| crystal | system | functional | remark | mean length of the stretching bonds [Å] | Cartesian force constant between the bond's two atoms (along the bond) [eV/Å²] |
|---|---|---|---|---|---|
| α-cristobalite SiO₂(101) surface with 4.9 single silanol groups per nm² | band of the symmetric Mo-O stretch of OH bonded to Mo (mixed with the motion of the slab's own bonds; one mode per cell) at the reacting site after the step O-MoCl3(OH)* + H2O → O-MoCl2(OH)2* + HCl (earlier: MoCl5 binds at O-H and loses Cl as HCl, then H2O replaces the grafted group's Cl with OH, releasing HCl), 1.6 nm² surface cell | r2SCAN+rVV10 | the product may have lower forms | 1.868 | 21.3 |